Fe-Ni compound Fe5Ni3 in C2, -4.5% uniaxial strain along [010], other dimensions held by PBEsol -> density of states within about 0.2 eV of the Fermi level 1.030 states/eV per atom, spin polarisation near the Fermi level -10.64 %, largest spin moment on one atom 2.400 μB, uniaxial stress, positive in tension -13.99 GPa
Hf3Ti3C4 in P3m1 by PBE (remark: doubtful) -> density of states within about 0.2 eV of the Fermi level 0.286 states/eV per atom
AlGaNAs in P3m1 by WC -> density of states within about 0.2 eV of the Fermi level 0.094 states/eV per atom
Ni-Ag-Cu compound NiAgCu4 in Cm by PBE -> density of states within about 0.2 eV of the Fermi level 0.415 states/eV per atom
ZrTaWN3 (zirconium tantalum tungsten nitride) in P3m1, at 20 GPa by r2SCAN -> density of states within about 0.2 eV of the Fermi level 0.396 states/eV per atom
PbGeCSe in R3m by LDA -> density of states within about 0.2 eV of the Fermi level 0.328 states/eV per atom, mean Fermi velocity 8.516 10⁵ m/s
CrWN2 (chromium tungsten nitride) in P-6m2 by PBE -> density of states within about 0.2 eV of the Fermi level 0.786 states/eV per atom, mean Fermi velocity 3.176 10⁵ m/s, spin polarisation near the Fermi level 25.04 %, largest spin moment on one atom 0.664 μB
In2Zr4CN in P-3m1, on the lattice of Ti4In2CN by PBE -> density of states within about 0.2 eV of the Fermi level 0.327 states/eV per atom